Q: What does LDA give for Cd substituting for Ga in Ti2GaAs3 (space group P-6m2) (1 in 4)?
A: The energy of substitution is -0.27 eV.

Experimentally, Si (Fd-3m) has a vacancy formation energy of 3.6 eV (EPR).
Q: What does EDIP (force field) give for a neutral single vacancy in Si-I (32 atoms per supercell, pure elements as reference)?
A: The energy of formation is 3.23 eV.

Q: What does r2SCAN give for Bi2Sn2Ni3 (space group C2/m, monoclinic)?
A: The density of states within about 0.2 eV of the Fermi energy is 0.432 states/eV per atom.

Q: What does PBE give for Zr4CN3 (space group R-3m)?
A: The lattice parameter a is 3.271 angstrom, the length of lattice vector c is 32.02 angstrom, the mass density is 7.032 g/cc, the mean nearest-neighbour (NN) spacing is 2.302 angstrom and the smallest interatomic separation is 2.299 angstrom.

Q: What does PBE give for Al4SbPAs2 (space group Pm)?
A: The K0 is 64 GPa.

Task: estimate the PBEsol result for Br substituting for Se (next to 1 Mg and 3 Zn) in MgZnSe2 (space group P3m1) (under -0.8% of biaxial strain in the (0001) plane, 1 in 18).
Answer: computed largest gap near EF 1.556 eV and computed electronic gap between occupied and empty levels 0.000 eV

Task: estimate the PBEsol result for nitrogen on the oxygen site (site 3 of 3) in ordered Ba0.5Sr0.5NbO3 (space group P4/mmm, tetragonal) (doped with 16.7% nitrogen).
Answer: lattice parameter a 4.045 angstrom, length of lattice vector c 8.096 angstrom, ⟨d⟩ from the doped site to its 2 NNs 1.999 angstrom and relative change in volume per atom 0.153 %

Q: What does TPSS give for the (001) B1 PbTe surface (6.4 Å thick) (remark: doubtful: it includes the strain energy of another functional's geometry)?
A: The specific surface energy is 0.12 J/m2.

Task: estimate the PBE+D3(BJ) result for SnGeS4 (space group I41/a) (remark: doubtful).
Answer: directionally averaged hole effective mass (harmonic mean) 1.656 m0

Task: estimate the PET-OMat-S (machine-learned potential) result for CsK2TeH (space group P4/mmm) (remark: doubtful: the cell and its end members may not have kept one structure).
Answer: formation energy referenced to the Pm-3m phases of K3TeH and Cs3TeH 33.60 meV per atom

As measured, LiF (Fm-3m) has a formation enthalpy of -144.7 kcal/mol (298 K).
Task: estimate the LDA result for LiF (space group Fm-3m, cubic).
Answer: enthalpy of formation -3.22 eV/atom

Task: estimate the PBE+rVV10L result for the (010) WVSi4 surface (space group Cmmm, orthorhombic) (7.8 Å thick).
Answer: density of states within about 0.2 eV of the Fermi energy 0.638 states/eV per atom

Q: What does PBEsol give for the (110) NiFeMn surface (space group I4mm, tetragonal) (8.6 Å thick) (remark: doubtful)?
A: The mean nearest-neighbour (NN) spacing is 2.418 angstrom, the film thickness (nucleus to nucleus) is 7.526 angstrom and the smallest interatomic separation is 2.399 angstrom.

Task: estimate the PBE result for ordered K0.5Na0.5ZnF3 (space group Fm-3m, cubic).
Answer: Debye temperature from elastic constants 404.9 K

Q: What does PBE give for the (110) L10 MnNi surface (10.2 Å thick)?
A: The density of states within about 0.2 eV of the Fermi energy is 0.666 states/eV per atom, the electron spin polarization in an energy window around EF is -37.97 % and the largest local magnetic moment (spin contribution) is 3.757 μB.

Q: What does r2SCAN give for WNbSe4 (space group C2/m, monoclinic)?
A: The computed energy band gap is 0.00 eV.